Within PET-OMat-S (machine-learned potential), Nb$_4$SiGeC$_2$ (P-6m2) is found to have a volume of 14.4 Å³/atom.
Within HLE17, cobalt monoboride (Pnma) (-0.8% biaxial strain in the (001) plane) is found to have a density of states within about 0.2 eV of the Fermi level of 0.186 states/eV per atom.
Within TM, Y$_2$PtAu (P4/mmm) is found to have a volume of 21.7 Å³/atom.
Cs$_2$Ag$_2$TiS$_4$ (C222) was studied in HSE12s+SOC (remark: without LO-TO splitting), where its top optical phonon equals 425 cm-1.
LiAgS (Cmme) was studied in PBEsol, where its energy of formation equals -0.71 eV/atom.
Ca$_2$HfOS$_3$ (Immm) was studied in AM05, where its hole mass (harmonic mean over directions) equals 0.508 m_e.
BaAl2Te4 (Cccm) was studied in PBEsol (remark: without LO-TO splitting), where its top optical phonon equals 352 cm-1.
Within r²SCAN, CdSc$_2$InN (P4/mmm) is found to have a calculated band gap of 0.00 eV.
Within r²SCAN, Hf$_3$Fe$_2$Ni (P4/mmm) is found to have a lowest optical phonon at the zone centre (negative if imaginary) of 68.53 cm⁻¹.
PbSi$_5$ (C2/m) was studied in ωB97X, where its volume equals 21.8 Å³/atom.
CdZnSn (P6$_3$mc) (on the lattice of MgZnSn) was studied in r²SCAN, where its density of states within about 0.2 eV of the Fermi level equals 0.321 states/eV per atom, its Drude plasma energy (mean over directions) equals 6.700 eV, its Drude plasma energy (in the basal plane) equals 6.940 eV, its Drude plasma energy (along c) equals 6.192 eV, its resistivity times mean free path, ρλ (mean over directions) equals 11.66 10⁻¹⁶ Ω m² and its resistivity times mean free path, ρλ (in the basal plane) equals 10.74 10⁻¹⁶ Ω m².
Within HSE06, MgZr$_3$ (I4/mmm) (-0.75% biaxial strain in the (001) plane) is found to have a lowest optical phonon at the zone centre (negative if imaginary) of 75.98 cm⁻¹.